Calculated properties

compound & method & remark & result \\
\hline
amorphous Si$_{0.73}$Al$_{0.27}$O$_{x}$N$_{y}$ (N/(N+O) = 0.62) & r2SCAN & a learned potential made the glass & dielectric constant κ (static) 7.49 \\
amorphous ZrO$_{2}$-Ta$_{2}$O$_{5}$ (26.6 mol% Ta$_{2}$O$_{5}$, balance ZrO$_{2}$) & r2SCAN & a learned potential made the glass & dielectric constant κ (static) 21.1 \\
amorphous Si$_{0.79}$B$_{0.21}$O$_{x}$N$_{y}$ (N/(N+O) = 0.33) & r²SCAN+rVV10 & a learned potential made the glass & mass density (ρ) 2.404 g cm⁻³; Young modulus 109 GPa; average cation coordination 3.74; average bond length 1.626 angstrom; ΔE$_{f}$ -2.17 eV atom⁻¹ \\
amorphous Al$_{2}$O$_{3}$-HfO$_{2}$ (44.9 mol% Al$_{2}$O$_{3}$, balance HfO$_{2}$) & r²SCAN with HSE06's shift & a learned potential made the glass & calculated Tauc optical gap 5.82 eV; refractive index n at λ = 633 nm 1.864 \\
amorphous Ti$_{0.8}$Hf$_{0.13}$Ta$_{0.07}$O$_{2.035}$ & r²SCAN+rVV10 & a learned potential made the glass & mass density (ρ) 5.098 g cm⁻³; Young modulus 136 GPa; average cation coordination 5.83; average bond length 1.973 angstrom; ΔE$_{f}$ -3.33 eV atom⁻¹ \\
amorphous HfO$_{2}$-La$_{2}$O$_{3}$-SrO (22.7 mol% SrO and 13.6 mol% La$_{2}$O$_{3}$, balance HfO$_{2}$) & r²SCAN+rVV10 & a learned potential made the glass & mass density (ρ) 7.422 g cm⁻³; Young modulus 96.5 GPa; average cation coordination 6.39; average bond length 2.294 angstrom; ΔE$_{f}$ -3.67 eV atom⁻¹ \\
amorphous Co$_{17}$Fe$_{44}$P$_{25}$Si$_{14}$ & r2SCAN & a learned potential made the glass & mass density (ρ) 6.604 g cm⁻³; mean coordination 10.8; average bond length 2.493 angstrom; ΔE$_{f}$ -0.179 eV atom⁻¹ \\
amorphous Ge$_{14}$Sb$_{9}$Se$_{60.8}$Te$_{16.2}$ & a learned potential & - & mass density (ρ) 4.599 g cm⁻³; number density of atoms 30.85 atoms/nm³; mean coordination number ⟨r⟩ 2.421 \\
amorphous HfO$_{2}$-Y$_{2}$O$_{3}$-Al$_{2}$O$_{3}$ (19 mol% Y$_{2}$O$_{3}$ and 7.6 mol% Al$_{2}$O$_{3}$, balance HfO$_{2}$) & r²SCAN+rVV10 & a learned potential made the glass & mass density (ρ) 7.453 g cm⁻³; Young modulus 133 GPa; average cation coordination 6.10; average bond length 2.139 angstrom; ΔE$_{f}$ -3.72 eV atom⁻¹ \\
amorphous In74Al13Hf13 oxide & r²SCAN with HSE06's shift & a learned potential made the glass & refractive index n at λ = 633 nm 2.043 \\
amorphous Si$_{0.91}$Al$_{0.09}$O$_{x}$N$_{y}$ (N/(N+O) = 0.45) & r2SCAN & a learned potential made the glass & dielectric constant κ (static) 5.84 \\
amorphous Al$_{2}$O$_{3}$-B$_{2}$O$_{3}$-SiO$_{2}$-Y$_{2}$O$_{3}$ (27.8 mol% Al$_{2}$O$_{3}$, 21.4 mol% B$_{2}$O$_{3}$ and 9.5 mol% Y$_{2}$O$_{3}$, balance SiO$_{2}$) & r²SCAN+rVV10 & a learned potential made the glass & mass density (ρ) 2.860 g cm⁻³; Young modulus 79.3 GPa; average cation coordination 4.16; average bond length 1.766 angstrom; ΔE$_{f}$ -3.03 eV atom⁻¹ \\